Simulation summary

compound; case; theory; remark; result
gas-phase dissociation Si(OMe)3(OiPr)⁺ → Si(OMe)2(OiPr)⁺ + OCH3; -; ωB97M-V//ωB97X-D3(BJ); not checked against measurements; D(0 K) 1.85 eV
CH3C(O)O on the (111) surface of iridium precovered with 9.7 oxygen atoms per nm²; slab cell with a surface area of 1.03 nm²; rev-vdW-DF2; "the layer rearranges into a higher form than its reference, and a lower one may exist; the search may have missed a lower arrangement of the layer"; "q_Bader(ads) -0.40 e; ΔΦ (after minus before adsorption) -0.83 eV; harmonic ν_max of the adsorbate 3079 1/cm"
gaseous Co(allyl)(CO)3; name: (allyl)tricarbonylcobalt; ωB97M-V without VV10//ωB97X-D3(BJ); -; molecular dipole moment 1.59 D
the reaction C2H6* → C2H5* + H* on Pt(111); -; RPBE//rev-vdW-DF2; not checked against measurements; energy of reaction with all species adsorbed separately 0.13 eV